Calculated properties

According to r2SCAN, InSc (Cmcm, orthorhombic) has a nearest-neighbour In–In distance of 2.87 Å and a minimum Sc–In interatomic distance of 2.88 Å.

According to r2SCAN+rVV10, C13H9Cu2IN4 (P2_1/m, monoclinic) has a m_e* at 20° from the (100) plane normal of 1.4 m0, an electron mass parallel to the b-axis of 2.1 m0 and an electron effective mass along a direction 16° from [101] of 2.8 m0.

According to r2SCAN+U, tavorite-type FFeLiO4S has an average QTAIM charge of Li of 0.92 e, an average QTAIM charge of Fe of 1.60 e, an average QTAIM charge of S of 4.09 e, an average QTAIM charge of O of -1.45 e and an average QTAIM charge of F of -0.82 e.

At the r2SCAN+U level, Cr2NiO8Sr (R-3, rhombohedral) shows a calculated band-gap energy of 2.6 eV.